First-principles data

## ZnSe2O5 (#60)
r²SCAN results
bulk modulus B_0: 70 GPa

## Ag3Se2 (#113)
r²SCAN results
bulk modulus B_0: 60 GPa

## cubic perovskite CsEuF3
HSE results
computed minimum direct band gap: 1.79 eV

## SrCaCu(PO4)2 (#2)
r²SCAN results
hull distance: 23 meV/atom
E_coh: 5.52 eV per atom
D_calc: 3.90 g/cc